First-principles data

[PET-MAD-S 1.6 (machine-learned potential)] Na₃Ba₂CaP₂As [Amm2, #38] (remark: without LO-TO splitting): ω_max(Γ) = 230 1/cm
[Stillinger-Weber (force field)] CdZn₃Hg₂S₅Se [Cm, #8], +3.6% biaxial strain in the (001) plane, other dimensions held (remark: without LO-TO splitting): ω_max(Γ) = 416 1/cm
[HSEsol] Cd₄Bi₂O [I4/mmm, #139] (remark: without LO-TO splitting): ω_max(Γ) = 280 1/cm
[PBEsol] Rb₂Li₂TeSe [Imma, #74], +2% uniaxial strain along [001] (remark: without LO-TO splitting): ω_max(Γ) = 341 1/cm